Calculated properties

formula & system & functional & lowest Hirshfeld spin population on one C atom that bears no H & highest Hirshfeld spin population on one C atom that bears no H \\
\hline
gaseous C5Me5 & name: pentamethylcyclopentadienyl radical & ωB97X-D3(BJ) & -0.02 & 0.39 \\